Calculated properties

* Pt4Pd3Al (I4/mmm): DFT-r2SCAN electronic DOS in a window of about ±0.2 eV centered on the Fermi energy 1.050 states/eV per atom
* ordered HfTa0.5Nb0.5Ge (Immm), shear strain of +4.5% between the [001] and [010] directions: DFT (LDA) electronic DOS in a window of about ±0.2 eV centered on the Fermi energy 0.482 states/eV per atom, strain energy per atom 8.564 meV per atom, shear stress 3.474 GPa
* SrTiPt2In (I-4m2), at the lattice parameters of SrTiPt2Al: rVV10 electronic DOS in a window of about ±0.2 eV centered on the Fermi energy 1.027 states/eV per atom
* Co2C (Pnnm), -2.25% biaxial strain in (001), no Poisson relaxation: MS-B86bl electronic DOS in a window of about ±0.2 eV centered on the Fermi energy 0.828 states/eV per atom, strain energy per atom 18.73 meV per atom, average of the two in-plane principal stresses (tension taken as positive) -16.00 GPa
* IrSnTe4 (C2/m), +4.5% uniaxial strain along [001]: DFT-HSE06 electronic DOS in a window of about ±0.2 eV centered on the Fermi energy 0.345 states/eV per atom, strain energy per atom 16.62 meV per atom, uniaxial normal stress (compression negative) 4.230 GPa
* Ta3MoCo2 (Fmm2): DFT-HSE06 electronic DOS in a window of about ±0.2 eV centered on the Fermi energy 0.582 states/eV per atom
* NbVFe (Imma), at the lattice parameters of NbMnFe: DFT-HSE06 electronic DOS in a window of about ±0.2 eV centered on the Fermi energy 0.584 states/eV per atom
* Ca3Mg2Al (P4/mmm): optB88-vdW electronic DOS in a window of about ±0.2 eV centered on the Fermi energy 0.698 states/eV per atom